First-principles data

r2SCAN+rVV10 gives IrMn3Rh2Sn3Ti3 [Imm2] an excess enthalpy over a mechanical mixture of F-43m TiMnRhSn and F-43m TiMnIrSn of -0.372 meV atom⁻¹.